crystal; symmetry; case; method; result
Hf2WCN2; P3m1; in the Nb2WCN2 lattice; DFT-r2SCAN; c-axis resistivity scaling figure of merit (ρ0λ) 46.06 10⁻¹⁶ Ω m²
WSi2C3; P3m1; -; DFT-PBEsol; c-axis resistivity scaling figure of merit (ρ0λ) 51.18 10⁻¹⁶ Ω m²
TaTi2C3; P-3m1; -; DFT-PBEsol; c-axis resistivity scaling figure of merit (ρ0λ) 11.26 10⁻¹⁶ Ω m²
hexagonal close-packed Zn; -; (0001) plane strained biaxially by -1.2%; DFT-PBE; c-axis resistivity scaling figure of merit (ρ0λ) 7.019 10⁻¹⁶ Ω m²
Pd2BC2; I4/mmm; -; DFT-PBEsol; c-axis resistivity scaling figure of merit (ρ0λ) 16.30 10⁻¹⁶ Ω m²
NaZnGe; P4/nmm; -; DFT-r2SCAN; "c-axis resistivity scaling figure of merit (ρ0λ) 49.00 10⁻¹⁶ Ω m²; polycrystalline Poisson's ratio ν (Hill average) 0.271; longitudinal sound speed in the polycrystalline material 3.849 km s⁻¹; transverse elastic wave velocity in the polycrystal 2.158 km s⁻¹; ΘD (elastic) 262.9 K"
breithauptite (NiSb); -; at a pressure of 10 GPa; DFT-PBEsol; c-axis resistivity scaling figure of merit (ρ0λ) 10.33 10⁻¹⁶ Ω m²
Ti2Ag; I4/mmm; on the lattice of Zr2Ag; DFT-PBEsol; c-axis resistivity scaling figure of merit (ρ0λ) 14.07 10⁻¹⁶ Ω m²
α-Ta2C; P-3m1; at a pressure of 6 GPa; DFT-PBEsol; c-axis resistivity scaling figure of merit (ρ0λ) 19.76 10⁻¹⁶ Ω m²
TiTaAg2; P-6m2; in the TiTaCu2 lattice; DFT-PBEsol; c-axis resistivity scaling figure of merit (ρ0λ) 12.45 10⁻¹⁶ Ω m²
fcc Ag; -; (001) plane strained biaxially by -0.75%; DFT-r2SCAN; c-axis resistivity scaling figure of merit (ρ0λ) 8.425 10⁻¹⁶ Ω m²
RuCuAl4; I422; -; DFT-r2SCAN; c-axis resistivity scaling figure of merit (ρ0λ) 17.48 10⁻¹⁶ Ω m²
Al2Ge; I4/mcm; in the Hf2Ge lattice; DFT-PBEsol; c-axis resistivity scaling figure of merit (ρ0λ) 5.960 10⁻¹⁶ Ω m²
cubic antiperovskite MgCNi3; -; (001)-plane biaxial strain: +2%, cell clamped out of plane; DFT-PBEsol; "c-axis resistivity scaling figure of merit (ρ0λ) 11.93 10⁻¹⁶ Ω m²; E_strained − E_unstrained 11.69 meV/atom; mean in-plane stress (negative in compression) 8.281 GPa"
Be; P63/mmc; -; optB88-vdW; c-axis resistivity scaling figure of merit (ρ0λ) 25.74 10⁻¹⁶ Ω m²
HfZrC2; R-3m; -; DFT-PBEsol; c-axis resistivity scaling figure of merit (ρ0λ) 30.12 10⁻¹⁶ Ω m²
WMoN; I-4m2; in the WMoC lattice; DFT-PBEsol; c-axis resistivity scaling figure of merit (ρ0λ) 10.54 10⁻¹⁶ Ω m²
Os; P63/mmc; -; PBE+rVV10L; c-axis resistivity scaling figure of merit (ρ0λ) 4.381 10⁻¹⁶ Ω m²
CaPt5; P6/mmm; -; DFT-r2SCAN; c-axis resistivity scaling figure of merit (ρ0λ) 8.592 10⁻¹⁶ Ω m²
TaGeSi; P4/nmm; on the lattice of WGeSi; DFT-PBEsol; c-axis resistivity scaling figure of merit (ρ0λ) 15.29 10⁻¹⁶ Ω m²
Ag2Cd; R-3m; -; DFT-PBEsol; c-axis resistivity scaling figure of merit (ρ0λ) 9.647 10⁻¹⁶ Ω m²
cubic ReO3; Pm-3m; (111) plane strained biaxially by -3%; DFT-r2SCAN; "c-axis resistivity scaling figure of merit (ρ0λ) 12.19 10⁻¹⁶ Ω m²; E_strained − E_unstrained 24.53 meV/atom; mean in-plane stress (negative in compression) -10.09 GPa"
AlB2-type ZrB2; P6/mmm; -; DFT-PBE; c-axis resistivity scaling figure of merit (ρ0λ) 25.26 10⁻¹⁶ Ω m²
silver subfluoride (Ag2F); P-3m1; -; DFT-r2SCAN; c-axis resistivity scaling figure of merit (ρ0λ) 100.6 10⁻¹⁶ Ω m²